| Formula | Symmetry | System | Theory | Remark | Result |
|---|---|---|---|---|---|
| Cs3F7Ni(210) surface | P4/mbm | top layer 2 F, then Cs, F, Cs, Ni (out of CsNiF), F and F, from the bulk band edges | r2SCAN+U | - | E_vac − E_VBM 6.07 eV |
| monoclinic hafnium oxide | - | pair made of C incorporated on the O sublattice and interstitial Li | HSE06 | shallow levels aren't counted | lowest stable charge state q_min -1 e |
| zincblende magnesium telluride | - | Cu incorporated on the Mg sublattice | r2SCAN+rVV10 with HSE06 band edges | - | full width at half maximum of the emission band at 300 K for electron capture at charge 0 0.27 eV |
| Cr | Im-3m | dilute Ga solute | r²SCAN | it replaces Cr | heat of solution ΔH_sol from the pure element -0.25 eV; solution enthalpy at the solid solubility limit 0.01 eV; ΔV on adding the solute 2.2 Å³ per solute atom |
| MnNb2Se4(20-1) surface | C2/m | top layer Se, then Se and Nb | r²SCAN | - | mean of the two principal surface stresses (tension positive) 1.1 N/m |
| CaFe2Sb2(PO4)6 | R-3 | (10-14) surface, ending in half a plane of O over 2 O and FeSb | r2SCAN+U | - | O surface-atom displacement along the outward normal, referenced to the slab center 0.00 Å |
| Ba2FInO3 | P4/nmm | interstitial H, under the most favorable growth conditions for the defect | r2SCAN with HSE06 band edges | further charges may be stable | E_form at the VBM (q = +1) -0.76 eV; E_form at the VBM (q = -1) 3.91 eV |
| wolframite-type InVO4 | P2/c | In vacancy, in the growth that favours it most | r2SCAN with HSE06 band edges | - | E_form at the VBM (q = +3) 1.26 eV; E_form at the VBM (q = +2) 1.51 eV; E_form at the VBM (q = +1) 2.75 eV; E_form at the VBM (q = 0) 4.56 eV; E_form at the VBM (q = -1) 6.25 eV; E_form at the VBM (q = -2) 7.34 eV |
| CaO6V4(010) surface | Cmcm | top layer 2 O, then O | r²SCAN | - | local magnetic moment of the topmost V atoms 1.48 Bohr magnetons |
| FeB-type manganese monoboride(210) surface | - | top layer B, then Mn | r²SCAN | - | B surface-atom displacement along the outward normal, referenced to the slab center -0.04 Å |
| ThRu2 | Fd-3m | (100) surface, ending in Th over 2 Ru | r²SCAN | - | electron work function 2.95 eV |
| TbCoC2 | Amm2 | (100) surface, ending in half a plane of Tb over CoC2 | r²SCAN | - | mean of the two principal surface stresses (tension positive) 1.0 N/m |